Calculated properties

atomic O adsorbed on Rh(211) precovered with 1.7 acac per nm² (1.78 nm² cell, acac: acetylacetonate) was studied in rev-vdW-DF2, where its q_ads (Bader) equals -0.72 e, its change in surface work function after adsorption equals 0.10 eV and its highest harmonic wavenumber of the adsorbate equals 540 cm^-1. an O vacancy with added 2 H near the interface of Si4O5N2 on Si(001) (4.7 Å into the amorphous Si4O5N2 from interface 1) was studied in HSE (remark: one site in one model; its depth differs with its charge; not checked against measurements), where its Eb relative to 2 free H atoms (positive if bound), at fixed charge q = 0 equals 7.20 eV, its energy released on binding 2 free H atoms, EF at mid-gap of Si equals 7.20 eV and its E_bind (positive = bound) referenced to 2 H atoms in vacuum, EF = EC of Si equals 7.20 eV. A C atom (in C4H11N2Sb; bonded to 3 H and N; C-N 1.47 Å; one of 2 alike) of the adsorbed product of the step O-Sb(NMe2)2* + H → O-Sb(NMe2)(NMeCH2)* + H2 (earlier: Sb(NMe2)3 binds at O-H and loses NMe2 as HNMe2) on OH-terminated α-cristobalite SiO₂(101) bearing 4.9 single Si–OH groups per square nanometer (adsorbed at a surface density of 0.61 × 10¹⁴ per cm²) was studied in HSE06 ΔSCF on r2SCAN+rVV10 geometries (remark: not checked against measurements; the product may have lower forms; less sure, as electrons probably drifted into a level that the hole pulls down), where its core-level C 1s binding-energy shift (relative to C bonded to 3 H and N in gaseous Sb(NMe2)3) equals 0.33 eV. a single Ni adatom on monolayer WS2 under 1.5% of biaxial tension was studied in transition-state theory on r2SCAN+rVV10 (remark: this method missed its lab check on barriers), where its Γ_hop per path in the easiest direction at 25 °C equals 0.00088 s⁻¹, its Γ_hop per path in the easiest direction at 100 °C equals 1.3 s⁻¹, its Γ_hop per path in the easiest direction at 250 °C equals 5300 s⁻¹ and its Γ_hop per path in the easiest direction at 400 °C equals 540000 s⁻¹. Within r²SCAN, an O atom (bonded to 4 In at 2.15 to 2.36 Å) in amorphous In-Ga oxide (In:Ga = 3:1) (defect-free, quenched sample 7) (remark: such values missed their lab check; a learned potential made the glass) is found to have a C_Q (e²qQ/h) of ¹⁷O of 2.33 MHz and a quadrupolar asymmetry parameter ηQ of 0.82. the dissociation of adsorbed H₂O₂ to adsorbed OOH and H on Ir(111) with 3.1 preadsorbed acetylacetonate ligands per nm² (1.61 nm² cell, acac: acetylacetonate) was studied in optB88-vdW//rev-vdW-DF2 (remark: the same calculation in rev-vdW-DF2 missed its lab check on clean surfaces' barriers; the layer has a lower arrangement that the search missed; the search may have missed a lower arrangement of the layer), where its energy barrier for the surface reaction from the adsorbed initial state equals 0.54 eV. Within r2SCAN on r2SCAN+rVV10 geometries, one triplet O2 molecule in amorphous-phase Ta₃N₅ (most favorable site in one cell, center to nearest glass atom 2.7 Å before insertion, shortest contact after insertion 2.73 Å for O–N) (remark: not checked against measurements; a learned potential made the glass; the search can miss sites where the gas takes an electron or reacts; for the intact gas, which may also react with the glass) is found to have a ΔE_sol (free gas → dissolved state, negative if exothermic) of 0.12 eV. the gas-phase ligand exchange RuH(O)F3 + BH3 → RuH2(O)F2 + BH2F was studied in CCSD(T)//ωB97X-D3(BJ) (remark: not checked against measurements; a species has a lower, rearranged form), where its molar reaction enthalpy ΔrH at T = 298 K equals -190.0 kJ mol⁻¹. Within optB88-vdW//rev-vdW-DF2, the SiHCl₃* → SiCl₃* + H* step on Si-terminated NiSi₂(111) at a CO precoverage of 7.8 nm⁻² (periodic surface cell of 1.15 square nanometres) (remark: the same calculation in rev-vdW-DF2 missed its lab check on clean surfaces' barriers; the layer has a lower arrangement that the search missed; counts from the reactant's rearranged layer; the top may be too high, as its layer is in a higher form than the reactant's; the layer is metastable; only an estimate, as no saddle converged; it binds differently on the clean surface) is found to have a transition-state destabilization relative to the clean surface, both energies referenced to the gas (positive = less stable) of 1.54 eV. Ca on Al's site in InAl3P4 (space group P-43m) (an ordered alloy, with the pure elements as reservoirs) was studied in HSE (remark: not converged with the cell's size; not checked against measurements), where its energy of formation for net charge 0 with the electron chemical potential at the VBM equals 1.64 eV. an MFM capacitor of tetragonal (P4mm) BaTiO₃ (001) with its VN(001) top and bottom electrodes shorted (16 cation planes thick, ending in TiO2 below and BaO above, rock-salt VN strained to fit the film, abrupt single-domain model, at the bottom electrode) was studied in r2SCAN+rVV10 (remark: this method missed its lab check; carriers spilled into the film in r2SCAN+rVV10, so barriers and fields reflect a pinned band edge, not the interface; includes any change in the interface's bonding), where its n-type Schottky barrier for P away from the electrode relative to P toward it equals -0.07 eV and its effective screening length λ equals -0.009 Å. Within rev-vdW-DF2, Si₂H₆* → SiH₃SiH₂* + H* on Ni/Si-terminated NiSi(111) with 1.7 preadsorbed CH₂CHCH₂ per nm² (periodic surface cell of 1.16 square nanometres) (remark: this method missed its lab check on clean surfaces' barriers; it binds differently on the clean surface; the clean surface's value is doubtful) is found to have a transition-state destabilization relative to the clean surface, both energies referenced to the gas (positive = less stable) of 0.05 eV. Within r2SCAN with HSE06 band edges, the point defect Ba_Al in ordered Ga₀.₇₅Al₀.₂₅P (space group P-43m, cubic) (ordered compound, μi set to the pure elements) (remark: not converged with the cell's size; not checked against measurements) is found to have a defect formation energy E^f for a mid-gap Fermi level of 2.92 eV and a favored charge state for the Fermi level at the gap center of -1 e. Within PBE0-D3(BJ) on r2SCAN+rVV10 geometries, one CO molecule in amorphous-phase TiSi₂O₆ (at one cell's bottleneck, in a ring of 3 Ti, 3 Si and 6 O atoms, centred 2.06 Å from the nearest atom of the undisturbed glass, closest contact C to O 2.52 Å) (remark: not checked against measurements; a learned potential made the glass) is found to have an activation energy for permeation, from the gas phase to the top of the easiest path through the glass of 1.07 eV and a diffusion barrier (highest point on the lowest-barrier path through the glass, relative to the lowest-energy site) of 1.41 eV. An O atom (bonded to 1 In and 2 Ga; 2.61 Å from the defect) at an O vacancy with one H 2.6 Å away (charge -1; as H on metal; the missing O was bonded to 1 In and 2 Ga; the metals nearest to the vacant site are Ga at 1.4 Å, In at 1.9 Å, Ga at 2.1 Å, Zn at 3.1 Å and Ga at 3.4 Å) in a-InGaZnO (In:Ga:Zn = 1:4:1) was studied in r²SCAN (remark: not checked against measurements; a learned potential made the glass; metals trap two of the electrons, and in HSE06 such forms are almost never as stable as charge +1; without the cell's charged background, about 0.2 eV higher per unit of positive charge; with the core hole its sign may differ), where its initial-state oxygen 1s core-electron binding energy minus its mean value in the film without defects equals -0.32 eV and its O 1s BE shift (initial state only, same atom, defective minus pristine) equals -0.08 eV. Within r2SCAN+rVV10, CoCp(CO)2 adsorbed on bare Pt(111) (coverage 0.94 per nm², intact) (remark: the program warned about an electronic state) is found to have a surface distortion energy of 0.29 eV, an adsorbate deformation energy of 2.14 eV, an adsorbate-surface interaction energy relative to the deformed fragments of -5.59 eV and a nonlocal dispersion component of E_ads of -0.85 eV.